Relaxed structures from a DFT study of Zn on Hf's site near the interface of amorphous HfO2 on amorphous InGaZnO4

They can include metastable forms and reference structures, such as a clean host or a free molecule. Learned potentials proposed many of the starting structures, and made any amorphous part.

A periodic cell (Ga40Hf79In40O320Zn41), relaxed in HSE06:
520
Lattice="11 11 0 -11 11 0 0 0 26.3517" pbc="T T T"
O -4.961 8.455 0.12
O -3.131 12.072 0.056
O 5.978 8.308 0.222
In -9.323 9.352 0.218
O 7.957 12.581 0.228
In 1.715 9.286 0.269
O 5.179 11.385 0.272
O 4.352 5.7 0.425
O 4.355 16.8 0.449
O -5.843 11.122 0.48
Ga 0.843 4.382 0.69
O -7.592 8.337 0.667
O 3.45 8.298 0.651
Ga 0.893 15.347 0.712
O -0.642 5.619 0.865
In -1.474 13.18 0.873
O -0.586 16.615 0.899
Zn -5.771 13.047 1.012
In -1.256 2.163 1.06
Zn 5.249 13.367 1.077
O 0.209 18.974 1.132
O 0.168 7.989 1.156
O -3.343 9.793 1.521
O 7.625 9.881 1.466
Zn 6.937 7.356 1.622
Zn -4.032 7.527 1.597
O -3.817 5.426 1.696
In 5.043 9.548 1.748
O -3.8 16.36 1.693
In -6.174 9.597 1.815
In -1.351 20.525 1.839
In -1.298 9.568 1.885
O -10.279 10.315 1.859
O 0.78 10.301 1.871
Zn 7.332 11.714 1.927
In -9.104 12.039 1.922
In 1.878 12.073 1.861
O 0.717 2.847 1.972
O 1.825 5.393 1.975
O 0.767 13.861 1.973
O 1.858 16.378 1.987
Zn -3.724 11.603 2.061
Ga -1.998 5.544 2.227
In 3.652 6.623 2.176
O -7.366 13.172 2.211
O 3.624 13.207 2.156
Ga -1.981 16.506 2.218
In 3.625 17.649 2.214
O -2.242 7.454 2.331
O -2.25 18.446 2.309
O -4.388 13.413 2.379
Ga 0.666 6.812 2.5
Ga 0.65 17.771 2.466
O 3.331 10.498 2.615
O -1.724 11.892 2.645
O 6.482 13.414 2.571
O -1.752 14.666 2.636
O -1.772 3.723 2.71
O 9.256 11.92 2.748
O 5.35 7.73 2.825
O -5.658 7.781 2.787
O -7.803 10.461 2.842
Zn 2.952 3.815 2.884
Zn 2.962 14.816 2.925
Zn -4.797 15.196 2.966
Zn 6.262 15.289 3.034
O 2.034 7.864 3.091
O 1.977 18.834 3.132
O 5.881 10.835 3.324
O -5.146 10.858 3.401
O 4.504 4.894 3.473
Ga 1.838 9.681 3.501
O 4.512 15.926 3.498
Ga -9.389 9.625 3.566
Zn 4.321 11.993 3.623
O -0.542 16.931 3.632
O -0.519 5.977 3.654
Zn -6.76 11.949 3.718
In 0.093 3.892 3.823
Zn -2.818 13.43 3.841
In 0.112 14.852 3.78
O -0.814 9.313 3.94
Zn 8.159 13.446 3.903
O -0.718 20.291 3.906
O -9.783 11.62 4.107
O 1.287 11.602 4.055
O -3.376 5.993 4.544
In -1.928 7.614 4.53
In -1.901 18.607 4.516
O 1.99 4.021 4.571
In -0.759 11.354 4.575
In 10.191 11.36 4.609
O 1.988 15.031 4.599
O -3.351 17.004 4.555
In -5.243 7.205 4.755
In 5.781 7.197 4.785
Ga -4.146 10.388 4.842
Ga 6.845 10.395 4.799
O 3.671 6.828 4.968
O -3.753 8.651 5.014
O 7.279 8.665 4.979
O -4.2 14.281 5.021
O 3.659 17.86 4.968
O 6.802 14.306 5.098
O -0.785 2.657 5.213
O -2.796 11.664 5.232
O -0.749 13.612 5.179
O 2.268 9.521 5.331
O 8.172 11.672 5.255
O 3.779 12.713 5.335
O -8.963 9.444 5.431
O -7.25 12.72 5.411
In 3.627 4.836 5.549
In 3.624 15.863 5.564
Ga -3.754 4.855 5.943
Ga -3.739 15.818 5.903
Ga -8.018 8.046 6.143
Ga 3.011 8.051 6.111
In -8.985 11.628 6.088
In 2.08 11.617 6.056
Zn -5.545 13.161 6.06
Zn 5.447 13.162 6.06
O -5.381 5.65 6.333
O -5.011 11.101 6.324
O 5.968 11.079 6.294
O -5.367 16.596 6.324
O -1.127 7.498 6.483
O 0.03 10.703 6.476
O -1.09 18.497 6.461
O -0.049 21.744 6.505
O -6.271 8.501 6.731
O 4.766 8.453 6.734
Zn 0.333 8.775 6.813
Zn 0.367 19.796 6.768
Ga -0.336 14.041 6.926
Ga -0.374 3.054 6.96
Ga -3.241 11.973 7.08
Ga 7.725 11.955 7.096
O 1.786 7.466 7.329
O 0.056 4.773 7.444
O -2.688 4.905 7.442
O 0.078 15.756 7.423
O -2.663 15.889 7.401
O 1.807 18.439 7.397
Ga 4.889 10.137 7.454
Ga -6.125 10.173 7.465
O 0.993 1.923 7.603
O 3.269 4.537 7.569
Ga -1.258 6.096 7.615
O 1.023 12.905 7.58
O 3.286 15.515 7.577
Ga -1.231 17.085 7.581
Zn 5.549 6.947 7.747
Zn -5.471 7.005 7.746
O -7.87 10.728 7.701
O 3.15 10.709 7.701
O 6.462 13.219 7.721
O -4.501 13.25 7.697
O -1.816 2.167 7.779
O -1.779 13.162 7.753
Zn 1.729 5.642 8.08
O -2.523 10.586 8.06
O 8.449 10.584 8.085
Zn 1.74 16.619 8.103
In -0.583 11.382 8.411
In 10.382 11.384 8.44
O -3.829 7.307 8.7
O 7.179 7.275 8.709
O 0.585 20.537 8.841
In -3.212 3.444 8.94
O 0.589 9.527 8.852
In -3.185 14.455 8.926
O -5.25 10.428 9.031
O 5.75 10.401 9.026
Zn 2.024 2.267 9.159
Ga 2.375 10.002 9.249
Zn 2.033 13.265 9.153
Ga 4.187 4.541 9.257
O 4.498 6.434 9.277
In -3.448 9.214 9.27
In 7.547 9.187 9.275
Ga -8.635 10.005 9.252
Ga 4.199 15.542 9.266
O 4.499 17.446 9.274
O -0.753 17.66 9.328
O -0.763 6.676 9.351
Zn -5.494 12.404 9.449
Zn 5.495 12.378 9.449
O -7.07 13.694 9.538
O 3.934 13.691 9.552
O -7.378 8.915 10.009
O 3.617 8.901 10.016
O -4.896 15.479 10.001
O 6.097 15.491 10.005
O 2.374 5.411 10.106
Ga -0.115 8.338 10.096
O 2.393 16.404 10.117
Ga -0.109 19.323 10.064
O -8.859 11.475 10.276
O 2.147 11.473 10.269
O -3.814 12.957 10.281
O 7.159 12.962 10.305
O -0.898 11.9 10.374
O 10.08 11.905 10.399
O -2.018 3.966 10.629
In -4.682 6.611 10.551
In 6.318 6.592 10.562
Ga 3.142 7.136 10.562
O -1.742 9.027 10.609
O -1.991 14.962 10.606
Ga 3.148 18.145 10.553
O -1.735 20.004 10.599
Ga -1.398 5.692 10.798
Ga -1.385 16.689 10.784
O 1.35 2.762 10.94
O 1.358 13.759 10.937
O 1.378 7.896 11.088
O -4.533 8.787 11.082
O 6.466 8.77 11.089
Ga 4.898 9.83 11.112
Ga -6.098 9.854 11.103
O 1.381 18.9 11.071
O -5.98 11.681 11.29
O 5.015 11.656 11.288
In -2.651 11.688 11.367
In 8.321 11.686 11.382
Zn 0.646 11.618 11.549
Ga 1.683 4.416 11.63
O -2.844 6.445 11.621
Zn -10.363 11.617 11.555
In 3.377 12.849 11.565
In -7.631 12.855 11.565
Ga 1.697 15.41 11.634
O -2.833 17.429 11.618
Zn -4.224 14.365 11.691
Zn 6.776 14.375 11.706
O -0.022 5.212 11.913
O -6.461 6.741 11.882
O 4.532 6.736 11.881
O -0.01 16.21 11.905
O 3.469 3.928 12.144
O 3.481 14.92 12.156
In -1.152 3.254 12.492
In -2.431 8.458 12.547
In -1.138 14.255 12.479
In -2.423 19.449 12.54
O 0.282 9.953 12.559
O 0.279 20.955 12.564
O -6.774 9.431 12.782
O 4.228 9.417 12.797
Ga 4.449 5.223 12.893
O -3.064 13.184 12.886
O 7.925 13.178 12.905
Ga 4.455 16.227 12.894
Ga 1.038 8.328 12.97
O -2.924 10.521 13.002
O 8.079 10.509 13.013
Ga 1.039 19.329 12.956
O -4.828 15.534 13.149
O -0.233 1.573 13.187
O -0.223 12.573 13.18
O 6.177 15.537 13.163
O -8.37 12.034 13.314
O 2.636 12.03 13.315
O -0.627 7.491 13.362
O 2 17.704 13.445
O -0.622 18.488 13.354
O 1.993 6.701 13.459
Zn -5.488 8.27 13.486
Zn 5.519 8.267 13.505
O 1.147 3.923 13.594
O 1.157 14.92 13.592
Zn -3.259 5.813 13.735
Zn -3.251 16.803 13.72
O 7.224 7.64 13.833
O -3.782 7.651 13.84
Zn -0.718 10.735 13.948
O -1.627 4.622 14.003
Zn 10.274 10.732 13.952
O -1.615 15.618 13.993
Hf 0.213 5.733 14.137
Zn -7.744 10.335 14.139
Zn 3.261 10.335 14.15
Hf 0.222 16.734 14.129
Hf 1.421 2.127 14.465
Hf 1.431 13.127 14.469
Hf -3.579 11.979 14.619
Hf 7.421 11.98 14.636
O 4.249 5.521 14.718
O 1.838 8.86 14.744
O 4.251 16.522 14.72
O 1.839 19.863 14.734
O -5.349 13.268 15.072
O 5.655 13.266 15.093
Hf 2.978 7.144 15.27
O -6.29 8.218 15.319
O 4.708 8.211 15.334
Hf 2.983 18.151 15.26
O -2.038 10.896 15.373
O 8.964 10.9 15.386
Hf -5.334 15.244 15.4
Hf 5.659 15.245 15.415
O -10.337 11.324 15.51
O 0.662 11.321 15.505
O -3.667 5.207 15.69
O -4.912 10.839 15.709
O 6.088 10.835 15.727
O -2.566 13.364 15.712
O 8.436 13.368 15.722
O -3.656 16.196 15.673
O 1.634 5.673 15.833
O -8.133 13.625 15.841
O 1.646 16.676 15.82
O 0.094 2.801 15.939
O -0.808 6.015 15.924
O 2.876 13.619 15.851
O 0.096 13.792 15.935
O -0.796 17.013 15.915
O -7.66 10.748 16.046
O 3.337 10.752 16.055
Hf -1.825 4.277 16.212
Hf -1.811 15.273 16.197
Hf -6.485 12.269 16.516
Hf 4.531 12.259 16.539
Hf -0.999 1.162 16.578
Hf -1.004 12.161 16.564
Hf -9.693 9.74 16.708
Hf 1.306 9.743 16.714
Hf -5.152 9.044 16.763
Hf 5.848 9.033 16.778
O -3.482 8.046 16.939
O 7.519 8.033 16.93
O 2.4 7.863 17.139
O -0.196 8.261 17.142
O 2.406 18.865 17.127
O -0.189 19.254 17.133
O -5.615 15.29 17.334
O 5.384 15.29 17.349
Hf 0.606 17.409 17.444
Hf 1.747 3.352 17.476
Hf 0.586 6.409 17.455
Hf 1.771 14.35 17.487
O -0.138 4.337 17.669
O -0.108 15.339 17.653
O -0.513 10.61 17.801
O 10.478 10.596 17.804
O -5.902 7.414 17.899
O 5.101 7.413 17.919
O -2.706 4.611 17.982
O -5.162 12.477 18.028
O -2.685 15.616 17.961
Hf -1.96 8.754 18.143
O 5.87 12.483 18.05
Hf -1.956 19.739 18.133
Hf -4.258 6.113 18.161
Hf -4.25 17.101 18.157
O -1.685 1.958 18.3
O -8.749 10.265 18.342
O -1.654 12.978 18.295
O -7.54 13.289 18.25
O 3.486 13.28 18.262
O 2.251 10.259 18.354
O -5.895 9.927 18.496
O 5.085 9.934 18.494
O -3.039 10.406 18.546
O 7.949 10.376 18.545
O 1.024 1.971 18.642
O 2.083 5.148 18.556
O 2.113 16.147 18.551
O 1.051 12.987 18.676
Hf -7.441 8.505 18.995
Hf 3.535 8.503 19
Hf -5.797 14.212 19.145
O -2.878 7.186 19.214
Hf 5.23 14.213 19.164
O -2.864 18.173 19.196
Hf -1.195 3.747 19.317
O -0.429 6.143 19.334
Hf -1.161 14.769 19.304
O -0.4 17.129 19.326
Hf -1.32 11.403 19.637
Hf 9.669 11.378 19.643
O -5.168 5.305 19.708
O 1.659 7.771 19.688
Hf 6.314 11.235 19.738
Hf -4.687 11.262 19.735
Hf -8.45 11.846 19.671
Hf 2.576 11.838 19.682
O -5.157 16.276 19.7
O 1.678 18.769 19.667
O -1.02 9.016 19.963
O -1.012 19.979 19.969
O -4.175 13.494 20.157
O 6.825 13.507 20.226
Hf 1.357 5.76 20.379
O -6.456 12.277 20.356
O 4.567 12.272 20.368
Hf 1.39 16.767 20.373
O -2.354 15.761 20.543
O -2.369 4.734 20.588
O -6.733 7.601 20.639
O 4.252 7.587 20.645
O -7.999 9.925 20.592
O 3.01 9.92 20.611
O -10.475 11.155 20.612
O 0.535 11.176 20.614
O -1.281 2.156 20.726
O 0.397 4.029 20.731
O -1.281 13.187 20.747
O 0.444 15.027 20.715
O -6.847 14.826 20.783
O 4.188 14.825 20.808
Hf -1.762 6.658 20.929
O -2.893 11.179 20.906
O 8.091 11.152 20.906
Hf -1.738 17.68 20.915
Hf 0.794 9.125 21.027
Hf 0.833 20.113 21
O -5.014 9.939 21.419
O 5.979 9.883 21.39
O -8.746 12.984 21.381
O 2.304 12.971 21.397
Hf 4.657 5.711 21.591
Hf 4.68 16.736 21.594
O 0.149 7.037 21.747
Hf -3.501 14.552 21.723
O 0.175 18.055 21.736
Hf -3.485 3.514 21.804
Hf 0.402 13.222 21.846
O -3.101 18.816 21.833
Hf 0.363 2.205 21.88
O -3.089 7.838 21.865
O 2.53 5.937 21.984
O 2.557 16.942 21.981
Hf -6.81 9.241 22.235
Hf 4.207 9.173 22.217
O -4.493 5.197 22.313
Hf -6.893 13.332 22.311
Hf 4.152 13.34 22.323
O -4.498 16.211 22.28
Hf -3.097 9.792 22.38
Hf 7.878 9.76 22.396
O 2.076 8.698 22.59
O -0.938 9.565 22.581
O 2.09 19.706 22.572
O -1.022 20.578 22.63
O -6.968 11.242 22.838
O 4.198 11.208 22.843
O -2.034 16.665 22.841
O -2.051 5.681 22.876
O -4.859 13.426 22.873
O 6.184 13.344 23.009
O -5.916 7.416 23.061
O 5.044 7.354 23.065
O -2.18 2.826 23.196
O 4.136 4.287 23.204
O -2.326 13.93 23.24
O 4.155 15.274 23.222
Hf 1.532 6.98 23.446
O 0.599 11.819 23.443
Hf 1.529 17.998 23.446
O 0.529 0.823 23.477
O 0.474 3.402 23.506
O 0.364 14.384 23.498
Hf -3.747 17.73 23.549
Hf -3.77 6.764 23.572
O -2.497 11.144 24.003
O 8.361 11.195 24.033
O 7.17 8.736 24.056
O -3.79 8.819 24.093
Hf -1.243 4.419 24.244
O 3.171 13.053 24.218
O -7.762 13.126 24.298
Hf -1.33 15.44 24.331
Hf -0.611 10.436 24.376
Hf 10.246 10.463 24.415
O 3.924 9.247 24.476
O -7.05 9.298 24.486
O 0.083 6.052 24.588
O -4.894 11.333 24.588
Hf -3.697 13 24.563
O 0.12 16.999 24.57
O 2.939 6.336 24.706
Hf 7.411 13.052 24.695
O 2.96 17.38 24.691
Hf 3.956 11.214 24.807
O -5.161 5.923 24.888
O 0.617 8.65 24.901
Hf -6.886 11.262 24.871
O -5.099 16.861 24.89
O 0.648 19.605 24.863
Hf 1.179 2.056 25.004
Hf 1.154 13.108 24.968
Hf 3.96 4.351 25.167
Hf 3.99 15.466 25.178
O -2.475 17.345 25.236
O -2.893 3.884 25.26
O -2.576 6.578 25.285
Hf 4.576 7.417 25.306
Hf -6.44 7.499 25.331
O 5.969 11.276 25.397
O -2.77 14.601 25.601
O -5.463 14.093 25.741
Zn 7.408 9.546 25.829
Hf -3.718 10.047 25.784
O 5.532 14.202 25.761
Hf -0.798 18.261 25.849
O -0.312 3.362 25.904
Hf -0.857 7.305 25.861
O -1.683 9.307 25.901
O -0.234 11.861 25.907
O -0.268 14.388 25.922
O -1.597 20.194 25.909
O -0.212 0.806 25.951
O 2.22 3.696 26.009
O 2.267 14.703 25.975
O 2.317 11.346 26.073
O -8.633 11.404 26.122
Zn -4.17 4.933 26.234
Zn -4.19 15.785 26.238
